Simulation summary

crystal & symmetry & method & V/N [A^3/atom] \\
\hline
rhombohedral HfIn$_{4}$Lu$_{8}$N$_{20}$Sc$_{7}$ & R3m & r2SCAN & 12.4 \\
orthorhombic K$_{2}$O$_{2}$Zn & Ibam & r2SCAN+rVV10 & 16.4 \\
monoclinic Ca$_{3}$LiMg$_{3}$S$_{7}$SeY & Cm & r2SCAN & 20.6 \\
tetragonal BaFe$_{2}$Sb$_{2}$Sc$_{4}$ & P4/mmm & r2SCAN & 24.8 \\
tetragonal AlCsGePd$_{2}$ & P4/nmm & r2SCAN+rVV10 & 25.0 \\
triclinic Al$_{2}$BeC$_{2}$ & P1 & PBEsol & 10.0 \\
tetragonal Au$_{4}$MoO$_{5}$ & I$\bar{4}$ & r2SCAN+U & 18.8 \\
cubic Cl$_{12}$CsH$_{12}$N$_{3}$Sn$_{4}$ & I23 & r2SCAN+rVV10 & 20.7 \\